We ran DFT-r2SCAN on Ca2ScTaO6 [P21/c] and found that its vibrational free energy (50 K) is 63 meV/atom, its vibrational free energy (100 K) is 62 meV/atom, its vibrational free energy (200 K) is 53 meV/atom, its vibrational free energy (298 K) is 37 meV/atom, its vibrational free energy (600 K) is -50 meV/atom and its vibrational free energy (1000 K) is -222 meV/atom.
When Zn2SnSiAs4 [I-42m] is calculated with DFT-r2SCAN, the vibrational free energy (50 K) is 34 meV/atom, the vibrational free energy (100 K) is 30 meV/atom, the vibrational free energy (200 K) is 11 meV/atom, the vibrational free energy (298 K) is -18 meV/atom, the vibrational free energy (600 K) is -149 meV/atom and the vibrational free energy (1000 K) is -382 meV/atom.
We ran r2SCAN+rVV10 on monoclinic Rb<sub>3</sub>BS<sub>3</sub> [No. 14] and found that its vibrational free energy (50 K) is 38 meV/atom, its vibrational free energy (100 K) is 32 meV/atom, its vibrational free energy (200 K) is 7 meV/atom, its vibrational free energy (298 K) is -27 meV/atom, its vibrational free energy (600 K) is -173 meV/atom and its vibrational free energy (1000 K) is -424 meV/atom.
We ran DFT-r2SCAN on orthorhombic CdMg<sub>3</sub>O<sub>4</sub> [No. 47] and found that its vibrational free energy (50 K) is 62 meV/atom, its vibrational free energy (100 K) is 61 meV/atom, its vibrational free energy (200 K) is 54 meV/atom, its vibrational free energy (298 K) is 39 meV/atom, its vibrational free energy (600 K) is -44 meV/atom and its vibrational free energy (1000 K) is -211 meV/atom.
When orthorhombic AgCs<sub>2</sub>F<sub>4</sub> [No. 64] is calculated with DFT-r2SCAN, the vibrational free energy (50 K) is 28 meV/atom, the vibrational free energy (100 K) is 22 meV/atom, the vibrational free energy (200 K) is -2 meV/atom, the vibrational free energy (298 K) is -38 meV/atom, the vibrational free energy (600 K) is -188 meV/atom and the vibrational free energy (1000 K) is -447 meV/atom.
When ilmenite zinc metastannate is calculated with DFT-r2SCAN, the vibrational free energy (50 K) is 64 meV/atom, the vibrational free energy (100 K) is 62 meV/atom, the vibrational free energy (200 K) is 53 meV/atom, the vibrational free energy (298 K) is 36 meV/atom, the vibrational free energy (600 K) is -52 meV/atom and the vibrational free energy (1000 K) is -225 meV/atom.
We ran r2SCAN+rVV10 on monoclinic UCs<sub>2</sub>O<sub>2</sub>Se<sub>2</sub> [No. 12] and found that its vibrational free energy (50 K) is 33 meV/atom, its vibrational free energy (100 K) is 26 meV/atom, its vibrational free energy (200 K) is 0.0 meV/atom, its vibrational free energy (298 K) is -36 meV/atom, its vibrational free energy (600 K) is -189 meV/atom and its vibrational free energy (1000 K) is -449 meV/atom.
When La2HfSe5 [Pnma] is calculated with DFT-r2SCAN, the vibrational free energy (50 K) is 23 meV/atom, the vibrational free energy (100 K) is 18 meV/atom, the vibrational free energy (200 K) is -6 meV/atom, the vibrational free energy (298 K) is -42 meV/atom, the vibrational free energy (600 K) is -194 meV/atom and the vibrational free energy (1000 K) is -457 meV/atom.
We ran r2SCAN+rVV10 on monoclinic BiHSe<sub>2</sub>O<sub>6</sub> [No. 9] and found that its vibrational free energy (50 K) is 87 meV/atom, its vibrational free energy (100 K) is 84 meV/atom, its vibrational free energy (200 K) is 71 meV/atom, its vibrational free energy (298 K) is 51 meV/atom, its vibrational free energy (600 K) is -44 meV/atom and its vibrational free energy (1000 K) is -223 meV/atom.
We ran DFT-r2SCAN on tetragonal InPt<sub>2</sub>Ti<sub>2</sub>Sb [No. 122] and found that its vibrational free energy (50 K) is 30 meV/atom, its vibrational free energy (100 K) is 27 meV/atom, its vibrational free energy (200 K) is 8 meV/atom, its vibrational free energy (298 K) is -22 meV/atom, its vibrational free energy (600 K) is -156 meV/atom and its vibrational free energy (1000 K) is -393 meV/atom.
When monoclinic Mn<sub>2</sub>Ag<sub>2</sub>GeS<sub>6</sub> [No. 12] is calculated with DFT-r2SCAN, the vibrational free energy (50 K) is 35 meV/atom, the vibrational free energy (100 K) is 30 meV/atom, the vibrational free energy (200 K) is 11 meV/atom, the vibrational free energy (298 K) is -18 meV/atom, the vibrational free energy (600 K) is -151 meV/atom and the vibrational free energy (1000 K) is -385 meV/atom.
We ran DFT-r2SCAN on kesterite ZnAg<sub>2</sub>GeS<sub>4</sub> [No. 82] and found that its vibrational free energy (50 K) is 34 meV/atom, its vibrational free energy (100 K) is 29 meV/atom, its vibrational free energy (200 K) is 8 meV/atom, its vibrational free energy (298 K) is -24 meV/atom, its vibrational free energy (600 K) is -162 meV/atom and its vibrational free energy (1000 K) is -404 meV/atom.